According to r²SCAN, an O atom (bonded to 1 In, 1 Ga and 1 Zn; 2.52 Å from the defect) at interstitial H (charge +1; as a hydroxyl; nearest metals Zn at 2.2 Å, Ga at 2.4 Å, Zn at 2.6 Å, Zn at 2.7 Å and In at 2.7 Å) in amorphous InGaZnO4 (cooled at 270 K/ps) (remark: not checked against measurements; a learned potential made the glass; without the cell's charged background, about 0.2 eV higher per unit of positive charge; with the core hole its sign may differ) has an initial-state O 1s binding-energy shift (relative to its element's mean in the defect-free film) of -0.34 eV and an initial-state O 1s binding-energy shift (relative to the same atom without the defect) of 0.04 eV.